Relaxed structures from a DFT study of these cases:
- a regular Si-Si bond with added F near the interface of SiO2 on relaxed Si0.5Ge0.5(001)
- a regular Si-Si bond near the interface of SiO2 on relaxed Si0.5Ge0.5(001)

They can include metastable forms and reference structures, such as a clean host or a free molecule. Learned potentials proposed many of the starting structures, and made any amorphous part.

A periodic cell (FGe47H4O72Si89, charge -1), relaxed in r2SCAN:
213
Lattice="11.1006 0 0 0 11.1006 0 0.0499 0.6202 30.3851" pbc="T T T"
O 10.432 5.544 0.099
O 10.963 0.368 0.308
O 5.379 9.188 0.393
O 3.535 10.964 0.444
Ge 6.642 1.174 0.517
Ge 1.686 7.331 0.477
Si 4.706 4.788 0.7
Si 6.624 6.308 0.731
Si 0.971 1.475 0.798
Si 9.936 10.284 0.807
Si 9.528 4.45 0.896
Si 5.86 8.312 1.703
Si 2.717 0.328 1.827
Ge 5.627 2.937 1.921
Si 2.861 5.749 1.865
Ge 0.111 8.576 1.926
Si 8.239 0.176 2.032
Ge 10.988 3.046 2.096
Si 8.2 5.648 2.311
Ge 4.242 7.191 3.216
Ge 4.131 1.591 3.299
Si 1.479 4.388 3.295
Ge 9.734 7.176 3.338
Si 6.984 9.761 3.288
Si 1.541 9.904 3.301
Ge 9.606 1.579 3.445
Si 6.941 4.172 3.547
Ge 0.047 0.139 4.691
Ge 5.551 0.096 4.657
Si 2.803 3.007 4.716
Ge 0.054 5.723 4.695
Ge 5.503 5.678 4.729
Si 2.873 8.54 4.693
Si 8.377 8.54 4.741
Si 8.329 2.91 4.916
Ge 1.441 1.575 6.098
Si 9.755 4.344 6.112
Ge 1.469 7.137 6.079
Ge 6.992 7.094 6.065
Si 4.174 9.887 6.119
Si 9.738 9.89 6.115
Ge 6.918 1.496 6.187
Si 4.144 4.322 6.164
Si 8.377 5.711 7.423
Si 2.818 0.165 7.497
Ge 0.033 2.971 7.519
Si 2.76 5.69 7.493
Ge 5.587 8.512 7.493
Ge 0.069 8.553 7.5
Si 8.343 11.198 7.505
Ge 5.651 3.063 7.598
Ge 9.728 7.124 8.85
Ge 9.722 1.497 8.88
Ge 4.176 1.589 8.88
Si 1.435 4.331 8.909
Ge 4.115 7.112 8.868
Si 1.47 9.906 8.9
Si 6.987 9.866 8.905
Si 7.162 4.475 9.064
F 8.181 5.515 10.135
Si 8.38 2.846 10.296
Si 2.788 2.959 10.28
Ge 5.461 5.691 10.284
Ge 11.1 5.661 10.279
Si 2.793 8.516 10.285
Si 8.317 8.499 10.273
Ge 0.04 11.224 10.304
Ge 5.564 11.238 10.28
Si 9.672 9.857 11.639
Ge 6.994 1.527 11.708
Ge 1.44 1.584 11.702
Si 4.105 4.323 11.684
Si 9.697 4.266 11.69
Ge 1.431 7.058 11.659
Ge 6.907 7.11 11.689
Si 4.163 9.874 11.665
Si 8.297 5.656 13.032
Ge 11.061 8.463 12.989
Si 2.835 11.255 13.032
Ge 0.041 3.003 13.131
Ge 5.598 3.039 13.053
Si 2.753 5.636 13.102
Ge 5.527 8.524 13.107
Si 8.364 11.212 13.08
Si 1.38 9.87 14.269
Ge 4.253 1.576 14.427
Ge 9.693 6.985 14.415
Si 7.017 9.837 14.448
Ge 9.706 1.566 14.476
Si 6.931 4.439 14.521
Ge 4.064 7.087 14.473
Si 1.45 4.307 14.594
Si 2.613 8.511 15.734
Si 8.314 3.021 15.808
Si 8.379 8.446 15.785
Ge 0.073 11.203 15.78
Ge 5.704 11.242 15.832
Si 2.827 2.859 15.915
Ge 0.043 5.734 15.975
Ge 5.503 5.832 15.969
Ge 3.737 10.244 16.874
Si 2 0.837 16.981
Si 10.184 9.394 16.963
Si 0.826 7.747 17.098
Si 7.126 1.56 17.166
Ge 9.805 4.154 17.332
Si 4.217 4.259 17.263
Si 6.944 7.306 17.277
H 10.793 3.089 17.831
O 8.354 0.915 18.086
O 7.611 6.194 18.259
O 6.369 8.456 18.324
H 3.917 9.862 18.338
Si 5.493 2.634 18.425
O 3.265 5.061 18.394
O 9.79 9.827 18.515
O 1.816 0.737 18.649
O 4.319 1.556 18.839
O 1.054 7.648 18.753
Si 8.793 5.454 19.07
Si 8.904 10.989 19.203
Si 2.879 1.541 19.569
Si 2.345 4.572 19.635
O 0.861 5.184 19.561
O 9.822 6.604 19.608
O 2.208 2.992 19.664
O 6.166 3.093 19.834
Si 0.32 6.687 19.826
Si 6.546 9.086 19.804
O 7.585 10.317 19.872
O 9.843 0.662 20.298
O 8.108 4.768 20.384
O 5.103 9.614 20.358
Si 6.671 4.204 20.871
O 5.544 5.364 20.923
O 7.058 7.956 20.87
O 3.151 1.002 21.056
O 2.954 4.994 21.066
O 3.879 7.408 21.102
O 0.654 7.156 21.334
Si 4.174 5.892 21.579
Si 4.309 8.891 21.579
Si 10.399 11.389 21.777
O 9.898 9.872 21.999
O 3.011 9.711 22.054
O 0.898 11.39 22.053
Si 2.498 11.242 22.242
O 6.833 3.474 22.294
Si 6.829 7.935 22.475
O 5.409 8.686 22.778
O 9.728 1.267 22.863
Si 0.523 6.904 22.919
O 6.838 6.424 23.033
O 4.189 5.79 23.195
O 10.992 5.46 23.271
O 7.996 8.666 23.274
Si 9.526 9.102 23.357
O 1.951 7.06 23.643
O 10.608 7.953 23.585
O 3.041 0.64 23.683
Si 6.503 3.047 23.81
O 5.095 2.276 23.92
Si 9.215 1.969 24.218
O 9.696 3.484 24.164
O 7.604 1.969 24.294
Si 3.193 6.327 24.357
Si 10.07 4.988 24.514
Si 7.138 5.912 24.545
O 9.563 10.046 24.631
Si 3.995 1.42 24.736
O 6.541 4.41 24.705
O 8.739 5.881 24.709
O 2.726 5.065 25.234
O 3.928 7.404 25.303
O 3.072 2.482 25.519
O 9.786 1.288 25.573
O 6.504 6.975 25.597
O 4.684 11.537 25.837
O 10.886 5.06 25.898
Si 10.137 10.841 25.873
O 0.641 10.651 26.002
Si 3.142 3.903 26.264
Si 5.172 7.577 26.325
O 5.248 9.137 26.759
O 4.591 4.179 26.919
Si 4.491 10.535 27.113
O 9.457 10.254 27.219
O 2.897 10.292 27.286
Si 1.427 10.913 27.401
O 2.137 3.873 27.501
Si 10.611 5.031 27.484
O 1.362 1.391 27.678
O 4.947 6.689 27.658
O 9.106 5.545 27.804
O 10.801 3.517 28.072
Si 5.15 5.136 28.095
O 6.702 4.709 28.231
O 0.573 6.053 28.168
Si 1.176 2.863 28.291
O 5.002 11.151 28.534
Si 10.147 9.697 28.576
O 0.611 10.164 28.578
O 10.199 8.1 28.72
Si 7.973 5.392 28.949
Si 0.166 7.05 29.386
O 4.409 4.955 29.519
O 7.445 6.792 29.618
H 7.393 2.304 29.65
O 1.598 2.831 29.838
O 9.324 10.32 29.808
O 8.58 4.433 30.123
Si 5.052 11.269 30.18
H 2.763 8.946 30.323

A periodic cell (FGe47H4O72Si89, charge +1), relaxed in r2SCAN:
213
Lattice="11.1006 0 0 0 11.1006 0 0.0499 0.6202 30.3851" pbc="T T T"
O 10.474 5.513 0.114
O 10.986 0.341 0.328
Ge 1.713 7.303 0.449
O 5.39 9.173 0.394
O 3.562 10.955 0.426
Ge 6.686 1.135 0.491
Si 4.716 4.765 0.684
Si 6.636 6.285 0.716
Si 0.989 1.46 0.789
Si 9.956 10.255 0.799
Si 9.544 4.42 0.872
Si 5.872 8.288 1.689
Si 2.745 0.311 1.802
Ge 5.679 2.913 1.873
Si 2.872 5.727 1.859
Ge 0.139 8.539 1.899
Si 8.259 0.142 2.036
Ge 10.995 3.019 2.093
Si 8.215 5.615 2.29
Ge 4.188 1.575 3.245
Ge 4.254 7.167 3.213
Si 1.48 4.367 3.286
Ge 9.762 7.128 3.301
Si 7.002 9.722 3.282
Si 1.565 9.871 3.268
Ge 9.621 1.554 3.442
Si 6.955 4.149 3.531
Si 2.863 2.988 4.642
Ge 5.562 11.168 4.632
Ge 0.069 0.097 4.654
Ge 0.049 5.691 4.708
Ge 5.53 5.661 4.721
Si 2.882 8.516 4.682
Si 8.391 8.457 4.704
Si 8.348 2.903 4.906
Ge 1.542 1.528 5.99
Si 9.765 9.794 6.043
Ge 6.959 1.46 6.15
Si 4.141 4.318 6.133
Ge 1.483 7.102 6.073
Ge 7.019 7.05 6.093
Si 4.192 9.863 6.099
Si 9.741 4.32 6.155
Ge 0.183 2.961 7.393
Si 8.347 11.076 7.413
Ge 5.56 2.943 7.525
Si 2.775 5.678 7.505
Si 8.357 5.673 7.539
Ge 0.06 8.489 7.495
Ge 5.605 8.508 7.477
Si 2.827 11.224 7.474
Ge 10.13 1.131 8.479
Ge 4.135 1.546 8.908
Si 1.437 4.321 8.92
Si 6.863 4.435 8.922
Ge 4.119 7.142 8.862
Ge 9.704 7.106 8.903
Si 1.483 9.851 8.884
Si 6.993 9.853 8.912
F 8.98 2.444 9.39
Si 2.804 2.984 10.293
Ge 11.088 5.668 10.294
Ge 5.473 5.774 10.31
Si 2.804 8.513 10.3
Si 8.323 8.507 10.289
Ge 5.583 11.255 10.29
Ge 0.105 11.176 10.351
Si 8.072 3.263 10.552
Ge 1.446 1.628 11.716
Si 4.12 4.358 11.698
Ge 1.419 7.079 11.677
Ge 6.939 7.14 11.705
Si 4.164 9.897 11.675
Si 9.656 9.875 11.659
Ge 6.935 1.584 11.77
Si 9.685 4.404 11.795
Ge 11.055 8.493 13.012
Si 2.831 11.283 13.049
Ge 5.547 3.077 13.124
Si 2.745 5.66 13.111
Si 8.281 5.744 13.111
Ge 5.519 8.537 13.115
Si 8.362 11.263 13.086
Ge 11.107 3.013 13.153
Si 1.378 9.899 14.285
Si 7.008 9.873 14.444
Ge 4.214 1.598 14.474
Ge 9.687 1.59 14.515
Ge 4.057 7.103 14.491
Ge 9.691 7.055 14.47
Si 1.43 4.338 14.602
Si 6.916 4.471 14.558
Si 2.607 8.537 15.745
Si 8.304 3.055 15.84
Si 8.362 8.505 15.813
Ge 0.068 11.223 15.796
Ge 5.691 11.265 15.841
Si 2.791 2.883 15.941
Ge 0.029 5.759 16
Ge 5.487 5.857 15.998
Ge 3.729 10.266 16.891
Si 1.987 0.857 17.007
Si 10.174 9.425 16.992
Si 0.82 7.774 17.117
Si 7.115 1.578 17.185
Si 4.199 4.277 17.285
Si 6.931 7.339 17.296
Ge 9.801 4.176 17.366
H 10.799 3.103 17.821
O 8.352 0.926 18.077
O 7.621 6.214 18.238
O 6.35 8.479 18.331
H 3.924 9.878 18.349
Si 5.476 2.644 18.445
O 3.248 5.089 18.393
O 9.787 9.856 18.534
O 1.803 0.744 18.663
O 4.299 1.568 18.841
O 1.05 7.673 18.759
Si 8.782 5.488 19.094
Si 8.889 11.015 19.223
O 0.845 5.206 19.541
Si 2.862 1.558 19.588
O 2.192 3.011 19.634
Si 2.326 4.592 19.639
O 9.816 6.638 19.606
O 6.172 3.111 19.83
Si 0.316 6.709 19.839
Si 6.524 9.109 19.82
O 7.558 10.345 19.862
O 9.821 0.69 20.311
O 8.09 4.799 20.391
O 5.077 9.628 20.358
Si 6.657 4.22 20.887
O 5.522 5.371 20.917
O 7.046 7.977 20.872
O 3.134 1.03 21.071
O 2.935 5.003 21.066
O 3.861 7.417 21.095
O 0.661 7.162 21.34
Si 4.156 5.904 21.583
Si 4.284 8.899 21.582
Si 10.381 11.396 21.791
O 2.985 9.723 22.042
O 9.887 9.873 21.99
O 0.881 11.408 22.051
Si 2.478 11.252 22.25
O 6.819 3.477 22.297
Si 6.813 7.951 22.482
O 5.387 8.694 22.776
O 9.702 1.258 22.88
Si 0.514 6.901 22.926
O 6.83 6.435 23.026
O 4.175 5.8 23.195
O 10.988 5.451 23.258
O 7.975 8.691 23.277
Si 9.513 9.105 23.352
O 10.58 7.94 23.572
O 3.027 0.637 23.689
O 1.936 7.064 23.659
Si 6.487 3.052 23.817
O 5.075 2.286 23.92
Si 9.195 1.965 24.235
O 9.689 3.475 24.168
O 7.584 1.975 24.307
Si 3.18 6.326 24.364
Si 10.065 4.981 24.501
Si 7.134 5.915 24.537
O 9.579 10.044 24.627
Si 3.986 1.417 24.736
O 6.525 4.419 24.701
O 8.736 5.876 24.698
O 2.719 5.054 25.23
O 3.922 7.392 25.317
O 3.059 2.466 25.533
O 9.764 1.282 25.59
O 6.507 6.977 25.595
O 4.683 11.53 25.829
O 10.887 5.055 25.883
Si 10.135 10.837 25.875
O 0.641 10.661 26.013
Si 3.137 3.894 26.261
Si 5.175 7.57 26.324
O 5.25 9.129 26.76
O 4.588 4.172 26.913
Si 4.494 10.527 27.098
O 9.459 10.227 27.218
O 2.904 10.291 27.302
Si 1.431 10.906 27.409
O 2.141 3.87 27.508
Si 10.614 5.021 27.465
O 1.365 1.378 27.717
O 4.964 6.682 27.664
O 9.11 5.539 27.794
O 10.802 3.513 28.07
Si 5.152 5.126 28.083
O 6.699 4.684 28.241
O 0.575 6.044 28.154
Si 1.177 2.861 28.29
O 5.027 11.139 28.522
Si 10.15 9.679 28.571
O 0.615 10.139 28.582
O 10.193 8.083 28.756
Si 7.979 5.371 28.93
Si 0.171 7.027 29.375
O 4.408 4.946 29.514
H 7.478 2.254 29.646
O 7.459 6.77 29.617
O 1.592 2.846 29.847
O 9.329 10.31 29.81
O 8.596 4.412 30.105
Si 5.075 11.248 30.154
H 2.794 8.929 30.33

A periodic cell (FGe47H4O72Si89, net moment 1 μB), relaxed in r2SCAN:
213
Lattice="11.1006 0 0 0 11.1006 0 0.0499 0.6202 30.3851" pbc="T T T"
O 10.463 5.51 0.103
O 10.971 0.352 0.309
O 5.384 9.17 0.386
O 3.549 10.951 0.423
Ge 6.679 1.139 0.493
Ge 1.707 7.313 0.457
Si 4.713 4.769 0.686
Si 6.63 6.289 0.719
Si 0.978 1.461 0.79
Si 9.948 10.265 0.801
Si 9.537 4.418 0.874
Si 5.864 8.292 1.691
Si 2.731 0.311 1.802
Ge 5.672 2.917 1.875
Si 2.869 5.733 1.859
Ge 0.131 8.552 1.903
Si 8.252 0.148 2.039
Ge 10.989 3.021 2.097
Si 8.211 5.616 2.289
Ge 4.177 1.575 3.237
Ge 4.248 7.173 3.218
Si 1.48 4.371 3.28
Ge 9.757 7.133 3.295
Si 6.995 9.72 3.279
Si 1.551 9.883 3.282
Ge 9.615 1.556 3.451
Si 6.95 4.153 3.534
Si 2.861 2.991 4.633
Ge 5.546 11.163 4.619
Ge 0.06 0.108 4.681
Ge 0.048 5.697 4.696
Ge 5.525 5.667 4.728
Si 2.87 8.519 4.69
Si 8.396 8.468 4.702
Si 8.336 2.904 4.912
Ge 1.524 1.566 6.004
Ge 6.925 1.456 6.138
Si 4.127 4.324 6.132
Si 9.74 4.338 6.14
Ge 1.468 7.105 6.083
Ge 7.016 7.064 6.09
Si 9.732 9.823 6.073
Si 4.178 9.87 6.105
Ge 0.134 2.981 7.409
Si 8.301 11.115 7.432
Ge 5.545 2.94 7.512
Si 2.765 5.676 7.512
Si 8.361 5.682 7.522
Ge 0.052 8.508 7.501
Ge 5.595 8.506 7.48
Si 2.8 11.227 7.475
Ge 10.299 0.931 8.275
Ge 4.124 1.541 8.906
Si 1.418 4.32 8.918
Si 6.945 4.354 8.895
Ge 4.161 7.09 8.869
Ge 9.704 7.108 8.902
Si 1.508 9.822 8.905
Si 6.977 9.859 8.909
F 9.287 2.32 9.718
Si 2.789 2.978 10.292
Ge 5.542 5.704 10.291
Ge 11.082 5.671 10.304
Si 2.842 8.475 10.296
Si 8.324 8.517 10.284
Ge 0.12 11.151 10.33
Ge 5.576 11.256 10.295
Si 8.172 3.2 10.53
Ge 1.424 1.615 11.707
Si 4.125 4.349 11.684
Ge 1.424 7.078 11.675
Ge 6.941 7.139 11.693
Si 4.16 9.893 11.674
Si 9.668 9.883 11.652
Ge 6.932 1.595 11.763
Si 9.665 4.443 11.824
Ge 11.054 8.494 13.006
Si 2.823 11.287 13.041
Ge 11.101 3.024 13.142
Ge 5.543 3.073 13.12
Si 2.75 5.656 13.102
Si 8.275 5.772 13.133
Ge 5.52 8.536 13.107
Si 8.358 11.265 13.074
Si 1.375 9.901 14.278
Si 7.013 9.871 14.437
Ge 4.214 1.594 14.47
Ge 9.684 1.593 14.503
Ge 4.056 7.104 14.483
Ge 9.698 7.068 14.484
Si 1.433 4.333 14.594
Si 6.909 4.474 14.554
Si 2.604 8.537 15.739
Si 8.3 3.054 15.833
Si 8.365 8.515 15.822
Ge 0.066 11.227 15.789
Ge 5.692 11.259 15.837
Si 2.791 2.881 15.938
Ge 0.035 5.757 15.999
Ge 5.483 5.86 15.997
Ge 3.728 10.264 16.888
Si 1.986 0.857 17.003
Si 10.179 9.432 16.995
Si 0.821 7.773 17.116
Si 7.113 1.575 17.177
Si 4.196 4.278 17.28
Si 6.929 7.34 17.293
Ge 9.798 4.176 17.357
H 10.785 3.102 17.837
O 8.348 0.935 18.088
O 7.615 6.222 18.248
O 6.345 8.479 18.336
H 3.915 9.876 18.348
Si 5.476 2.647 18.434
O 3.247 5.082 18.402
O 9.801 9.868 18.543
O 1.802 0.746 18.664
O 4.3 1.574 18.847
O 1.054 7.671 18.763
Si 8.783 5.487 19.086
Si 8.892 11.021 19.223
Si 2.862 1.558 19.586
Si 2.324 4.589 19.644
O 0.843 5.204 19.555
O 9.815 6.638 19.608
O 2.187 3.008 19.657
O 6.174 3.113 19.823
Si 0.314 6.71 19.836
Si 6.527 9.111 19.818
O 7.567 10.342 19.868
O 9.818 0.698 20.319
O 8.092 4.802 20.391
O 5.084 9.634 20.367
Si 6.659 4.221 20.878
O 5.522 5.371 20.919
O 7.046 7.978 20.874
O 3.137 1.022 21.069
O 2.934 5.006 21.072
O 3.866 7.419 21.096
O 0.655 7.168 21.341
Si 4.157 5.905 21.582
Si 4.29 8.901 21.584
Si 10.382 11.4 21.792
O 2.988 9.72 22.05
O 9.884 9.88 21.996
O 0.883 11.403 22.053
Si 2.481 11.251 22.249
O 6.819 3.477 22.291
Si 6.814 7.949 22.481
O 5.389 8.693 22.781
O 9.715 1.266 22.887
Si 0.51 6.905 22.924
O 6.83 6.434 23.025
O 4.177 5.804 23.196
O 10.978 5.457 23.258
O 7.977 8.685 23.279
Si 9.512 9.108 23.355
O 10.584 7.949 23.578
O 3.027 0.639 23.689
O 1.933 7.062 23.657
Si 6.487 3.052 23.809
O 5.077 2.284 23.916
Si 9.196 1.97 24.239
O 9.686 3.481 24.178
O 7.585 1.976 24.3
Si 3.178 6.327 24.363
Si 10.061 4.989 24.506
Si 7.13 5.917 24.537
O 9.568 10.05 24.629
Si 3.987 1.419 24.736
O 6.526 4.418 24.697
O 8.731 5.882 24.702
O 2.717 5.054 25.227
O 3.915 7.396 25.316
O 3.062 2.471 25.53
O 9.757 1.285 25.596
O 6.498 6.979 25.59
O 4.684 11.533 25.829
O 10.887 5.069 25.884
Si 10.129 10.839 25.879
O 0.635 10.664 26.008
Si 3.137 3.898 26.262
Si 5.168 7.573 26.324
O 5.245 9.133 26.755
O 4.589 4.179 26.909
Si 4.49 10.531 27.101
O 9.455 10.227 27.219
O 2.898 10.296 27.29
Si 1.426 10.911 27.405
O 2.14 3.872 27.506
Si 10.613 5.031 27.468
O 1.36 1.385 27.703
O 4.957 6.686 27.662
O 9.108 5.545 27.79
O 10.8 3.518 28.06
Si 5.151 5.13 28.085
O 6.701 4.693 28.228
O 0.576 6.051 28.154
Si 1.173 2.865 28.29
O 5.018 11.142 28.522
Si 10.147 9.681 28.576
O 0.611 10.146 28.577
O 10.195 8.085 28.748
Si 7.977 5.377 28.931
Si 0.172 7.032 29.382
O 4.408 4.946 29.511
H 7.462 2.245 29.636
O 7.452 6.774 29.613
O 1.585 2.846 29.843
O 9.323 10.312 29.808
O 8.593 4.412 30.098
Si 5.066 11.251 30.162
H 2.782 8.933 30.313

A periodic cell (FGe47H4O72Si89, net moment 1 μB), relaxed in r2SCAN:
213
Lattice="11.1006 0 0 0 11.1006 0 0.0499 0.6202 30.3851" pbc="T T T"
O 10.429 5.552 0.113
O 10.944 0.377 0.304
O 5.358 9.191 0.399
O 3.517 10.965 0.442
Ge 6.624 1.176 0.51
Ge 1.674 7.341 0.473
Si 4.689 4.791 0.688
Si 6.612 6.307 0.719
Si 0.953 1.484 0.785
Si 9.919 10.291 0.796
Si 9.512 4.459 0.891
Si 5.847 8.309 1.697
Si 2.695 0.334 1.818
Ge 5.609 2.943 1.912
Si 2.847 5.755 1.864
Ge 0.095 8.584 1.922
Si 8.221 0.184 2.027
Ge 10.962 3.049 2.089
Si 8.188 5.665 2.31
Ge 4.226 7.194 3.223
Ge 4.111 1.597 3.281
Si 1.444 4.396 3.275
Ge 9.725 7.19 3.341
Si 6.973 9.757 3.271
Si 1.517 9.913 3.298
Ge 9.583 1.589 3.44
Si 6.923 4.184 3.531
Ge 5.522 11.18 4.624
Ge 0.023 0.146 4.701
Si 2.758 3.005 4.684
Ge 0.035 5.725 4.702
Ge 5.502 5.694 4.744
Si 2.847 8.545 4.697
Si 8.363 8.557 4.745
Si 8.31 2.936 4.91
Ge 6.892 1.463 6.13
Ge 1.422 1.584 6.098
Si 4.061 4.354 6.115
Si 9.732 4.387 6.138
Ge 1.447 7.143 6.08
Ge 6.979 7.136 6.086
Si 4.15 9.896 6.105
Si 9.714 9.904 6.133
Ge 0.03 2.982 7.533
Ge 5.438 2.963 7.492
Si 2.748 5.72 7.518
Si 8.358 5.805 7.5
Ge 0.041 8.546 7.514
Ge 5.565 8.546 7.5
Si 2.78 11.247 7.494
Si 8.34 11.226 7.542
F 8.177 3.096 7.72
Si 7.17 4.141 8.716
Ge 4.106 1.543 8.919
Ge 9.743 1.52 8.949
Si 1.433 4.334 8.914
Ge 4.189 7.072 8.874
Ge 9.716 7.146 8.915
Si 1.473 9.867 8.901
Si 6.989 9.872 8.909
Ge 5.635 5.598 10.209
Si 2.791 2.984 10.31
Ge 11.095 5.667 10.298
Si 2.832 8.486 10.294
Si 8.324 8.522 10.305
Ge 0.074 11.209 10.336
Ge 5.59 11.259 10.297
Si 8.394 2.934 10.408
Ge 1.467 1.579 11.722
Si 4.18 4.34 11.657
Si 9.729 4.308 11.747
Ge 1.449 7.054 11.668
Ge 6.964 7.064 11.653
Si 4.193 9.867 11.663
Si 9.7 9.859 11.667
Ge 7.007 1.553 11.751
Ge 11.085 8.459 13.014
Ge 5.597 3.041 13.088
Si 2.79 5.628 13.092
Si 8.323 5.674 13.061
Ge 5.558 8.486 13.087
Si 2.867 11.248 13.051
Si 8.383 11.215 13.099
Ge 0.06 2.988 13.158
Si 1.407 9.868 14.281
Ge 9.725 6.989 14.441
Si 7.043 9.812 14.441
Ge 4.269 1.564 14.453
Ge 9.718 1.563 14.501
Si 6.948 4.438 14.531
Ge 4.087 7.077 14.472
Si 1.482 4.303 14.598
Si 2.639 8.506 15.739
Si 8.33 3.025 15.826
Si 8.4 8.441 15.802
Ge 0.096 11.197 15.792
Ge 5.726 11.219 15.833
Si 2.843 2.847 15.93
Ge 0.069 5.721 15.991
Ge 5.52 5.828 15.978
Ge 3.76 10.234 16.887
Si 2.022 0.826 16.999
Si 10.205 9.39 16.977
Si 0.85 7.741 17.106
Si 7.141 1.546 17.169
Si 4.233 4.253 17.271
Si 6.959 7.3 17.289
Ge 9.825 4.145 17.355
H 10.809 3.072 17.84
O 8.377 0.905 18.075
O 7.625 6.177 18.253
O 6.382 8.45 18.326
H 3.945 9.848 18.347
Si 5.508 2.625 18.432
O 3.275 5.065 18.383
O 9.811 9.825 18.523
O 1.838 0.722 18.66
O 4.334 1.552 18.85
O 1.076 7.65 18.755
Si 8.806 5.455 19.085
Si 8.918 10.988 19.208
O 0.87 5.186 19.546
Si 2.891 1.543 19.581
O 2.215 2.992 19.635
Si 2.352 4.573 19.627
O 9.836 6.614 19.595
O 6.207 3.096 19.82
Si 0.334 6.689 19.828
Si 6.554 9.085 19.807
O 7.592 10.317 19.86
O 9.849 0.668 20.298
O 5.109 9.612 20.35
O 8.123 4.779 20.4
Si 6.682 4.207 20.877
O 5.548 5.36 20.911
O 7.067 7.957 20.872
O 3.156 1.023 21.071
O 2.962 4.989 21.055
O 3.885 7.406 21.093
O 0.663 7.152 21.334
Si 4.18 5.89 21.573
Si 4.311 8.891 21.572
Si 10.402 11.392 21.781
O 3.012 9.715 22.036
O 9.894 9.876 21.995
O 0.901 11.39 22.049
Si 2.5 11.243 22.245
O 6.825 3.471 22.295
Si 6.829 7.937 22.478
O 5.409 8.69 22.772
O 9.732 1.271 22.865
Si 0.526 6.904 22.92
O 6.832 6.426 23.033
O 4.189 5.786 23.188
O 10.994 5.46 23.27
O 7.995 8.668 23.276
Si 9.526 9.104 23.354
O 1.954 7.062 23.64
O 10.608 7.954 23.578
O 3.041 0.629 23.688
Si 6.499 3.046 23.814
O 5.09 2.278 23.928
Si 9.213 1.971 24.22
O 9.693 3.486 24.167
O 7.602 1.969 24.292
Si 3.194 6.325 24.351
Si 10.069 4.991 24.511
Si 7.137 5.913 24.545
O 9.57 10.05 24.626
Si 3.99 1.417 24.739
O 6.54 4.411 24.706
O 8.739 5.886 24.704
O 2.725 5.062 25.225
O 3.932 7.401 25.297
O 3.059 2.475 25.519
O 9.782 1.291 25.576
O 6.506 6.975 25.601
O 4.677 11.535 25.843
O 10.881 5.067 25.897
Si 10.134 10.844 25.871
O 0.638 10.655 26.01
Si 3.132 3.899 26.257
Si 5.17 7.576 26.323
O 5.242 9.135 26.764
O 4.579 4.172 26.918
Si 4.482 10.531 27.113
O 9.448 10.251 27.214
O 2.89 10.289 27.3
Si 1.421 10.912 27.409
O 2.123 3.876 27.492
Si 10.601 5.033 27.48
O 1.358 1.389 27.696
O 4.939 6.687 27.655
O 9.096 5.548 27.802
O 10.788 3.519 28.07
Si 5.136 5.134 28.088
O 6.687 4.705 28.237
O 0.56 6.052 28.175
Si 1.165 2.867 28.285
O 4.996 11.151 28.536
Si 10.134 9.698 28.571
O 0.599 10.161 28.584
O 10.182 8.101 28.73
Si 7.959 5.395 28.94
Si 0.151 7.052 29.385
O 4.39 4.959 29.514
O 7.432 6.797 29.612
H 7.38 2.313 29.65
O 1.582 2.849 29.838
O 9.307 10.323 29.804
O 8.564 4.444 30.123
Si 5.034 11.269 30.176
H 2.751 8.962 30.337
